Calculations on TiNiCo2Si2 in P21/c (2 + 2 superlattice) with PET-OMat-S (machine-learned potential) yield a bulk modulus of 183 GPa.
With DFT-LDA, we obtain for CaSnF2I2 in P4mm a bulk modulus of 33 GPa.
With SevenNet-l3i5 (machine-learned potential), we obtain for AgCu3Ni2AlSn in Pmm2 (1 + 1 superlattice) a bulk modulus of 127 GPa.
Calculations on trigonal FeCo$_{2}$Ni in P3m1, trigonal with MEAM (force field) yield a bulk modulus of 199 GPa.
With SevenNet-0 (machine-learned potential), we obtain for orthorhombic TaNbAsP in Imm2, orthorhombic (1/1 superlattice) a bulk modulus of 171 GPa.
With PET-OMAD-S (machine-learned potential), we obtain for monoclinic Hf$_{5}$Nb in Cm, monoclinic a bulk modulus of 103 GPa.
Calculations on Ag2InSn in P2/m (1 + 1 superlattice) with PET-OMat-S (machine-learned potential) yield a bulk modulus of 51 GPa.
Calculations on monoclinic AuCuPd in P2/c, monoclinic (2/2 superlattice) with PET-OMat-S (machine-learned potential) yield a bulk modulus of 146 GPa.
With GGA-PBE, we obtain for gallium antimonide-I a bulk modulus of 45 GPa. Measurements on it find a bulk modulus of 56.3 GPa (zincblende).
Calculations on trigonal BaSrMg$_{4}$Bi$_{4}$ in P$\bar{3}$m1, trigonal (1/1 superlattice) with MACE-MPA-0 (machine-learned potential) yield a bulk modulus of 34 GPa.
Calculations on Hf2TiSnC2O2 in Pm (1 + 1 superlattice) with SevenNet-0 (machine-learned potential) yield a bulk modulus of 105 GPa.
With PET-MAD-S 1.6 (machine-learned potential), we obtain for PtPdTe2Se2 in P2 (2 + 2 superlattice) a bulk modulus of 35 GPa.